At the CAM-B3LYP level, F (P63/m) (at 4 GPa) shows a calculated E_g of 10.1 eV.